DFT results

crystal & system & functional & electronic density of states near the Fermi level (within about 0.2 eV) [states/eV per atom] & average band velocity magnitude at EF [10⁵ m/s] \\
\hline
bcc Ta & at 8 GPa & PBE & 1.278 & 6.238 \\